Task: estimate the hybrid DFT (HSE06) result for SnON (space group C2/m).
Answer: computed band-gap energy 3.0 eV

Q: What does DFT (r2SCAN) give for MoWVTi (space group F-43m)?
A: The computed band-gap energy is 0.0 eV.

Task: estimate the hybrid DFT (HSE06) result for GdGePO (space group R-3m).
Answer: computed band-gap energy 0.7 eV

Q: What does hybrid DFT (HSE06) give for CuTeSe (space group P2_13)?
A: The computed band-gap energy is 0.0 eV.
In experiments on CuTeSe (phase not stated), the band gap is 0 eV (a metal, no gap).